According to DFT (r2SCAN), Mn5MgSe6 (space group C2/m, no. 12) has a bulk over shear modulus of 1.71, a longitudinal sound speed of 4.88 km/s, a transverse sound speed of 2.79 km/s, a mean sound speed of 3.10 km/s, a Debye temperature of 340 K and a minimum lattice thermal conductivity of 0.79 W/(m K).
At the DFT (r2SCAN) level, Ba12Cl5F19 (space group P-62m, no. 189) shows an energy above hull of 5 meV/atom, a cohesive energy of 5.27 eV/atom and a density of 4.96 g/cm³.
At the DFT (r2SCAN) level, Nb5GaSn2 (space group I4/mcm) shows a states at Fermi level with spin-orbit coupling of 0.54 per eV per atom.
According to r²SCAN+rVV10, C6H16F2N2O6SU (space group P-1, no. 2) has a bulk over shear modulus of 2.63, a longitudinal sound speed of 3.93 km/s, a transverse sound speed of 1.98 km/s, a mean sound speed of 2.22 km/s, a Debye temperature of 317 K and a minimum lattice thermal conductivity of 1.0 W/(m K).